{"compound": "Ag2CaSiS4", "space_group": "I-42m, No. 121", "method": "HSE06", "calculated energy gap [eV]": 1.37}